DFT results

* monoclinic NiIr2O5 in C2/c, no. 15: r2SCAN+U volume 10.7 Å³/atom
* monoclinic MnFeF6 in C2/c, no. 15: r2SCAN+U volume 12.6 Å³/atom
* monoclinic V2ZnSi3 in C2, no. 5: DFT-r2SCAN volume 12.8 Å³/atom
* monoclinic PtHf2S5 in C2/m, no. 12: r2SCAN+rVV10 volume 21.3 Å³/atom
* monoclinic LiMgGaAlPbBi in Pm, no. 6: DFT-r2SCAN volume 24.4 Å³/atom
* orthorhombic Cu9GeV3Se12 in Cmm2, no. 35: DFT-r2SCAN volume 21.7 Å³/atom
* MoGeBi in I4/mmm: r2SCAN+rVV10 volume 21.6 Å³/atom
* orthorhombic Ti5Ge in Cmcm, no. 63: DFT-r2SCAN volume 16.4 Å³/atom